Computed values

Task: estimate the PET-OMat-S (machine-learned potential) result for silver plumbite (C2/c) (+2.4% biaxial strain in the (010) plane, other dimensions held).
Answer: ΔE vs. the undeformed cell 7.522 meV per atom and average in-plane stress (tensile positive) 2.545 GPa

Task: estimate the PBEsol result for S$_{2}$Se$_{2}$TeZn$_{5}$ (R3m) (+3% biaxial strain in the (10-10) plane).
Answer: ΔE vs. the undeformed cell 14.05 meV per atom and average in-plane stress (tensile positive) 3.262 GPa

Q: What does r2SCAN give for wurtzite SiGe (P63mc) (+1.2% biaxial strain in the (0001) plane)?
A: The ΔE vs. the undeformed cell is 3.877 meV per atom and the average in-plane stress (tensile positive) is 2.513 GPa.

Q: What does MS-B86bl give for Al$_{2}$GaP$_{3}$ (I$\bar{4}$m2) (+2% biaxial strain in the (001) plane, other dimensions held)?
A: The ΔE vs. the undeformed cell is 10.09 meV per atom and the average in-plane stress (tensile positive) is 3.583 GPa.

Task: estimate the LDA result for gallium(II) sulfide (R$\bar{3}$m) (+1.12% shear strain between [1-100] and [0001]).
Answer: ΔE vs. the undeformed cell 0.092 meV per atom and tangential stress 0.131 GPa

Q: What does PBEsol give for Au$_{2}$CsK$_{2}$P$_{2}$Rb (Pm) (-2% biaxial strain in the (001) plane)?
A: The ΔE vs. the undeformed cell is 1.709 meV per atom and the average in-plane stress (tensile positive) is -0.475 GPa.

Q: What does SCAN+rVV10 give for CdSeTe$_{2}$Zn$_{2}$ (P2) (+2.4% uniaxial strain along [010])?
A: The ΔE vs. the undeformed cell is 2.586 meV per atom and the uniaxial stress (tension positive) is 1.639 GPa.

Task: estimate the PET-OMat-S (machine-learned potential) result for CdMgO$_{2}$ (R$\bar{3}$m) (+2% biaxial strain in the (0001) plane).
Answer: ΔE vs. the undeformed cell 7.096 meV per atom and average in-plane stress (tensile positive) 4.708 GPa